Simulation summary

H/Ru(0001) (1 ML, fcc hollow), B atom (bonded to 4 H, and to 3 Ru of the surface) of intact adsorbed BH3, adsorbed at an areal density of 0.99/nm² by r2SCAN+rVV10 (remark: a bond of the surface opens) → shortest bond length B-H 1.22 Å, longest bond length B-H 1.32 Å, bond length B-Ru (to the surface) 2.29 Å, height above the adsorbate-free surface's top heavy atom 1.8 Å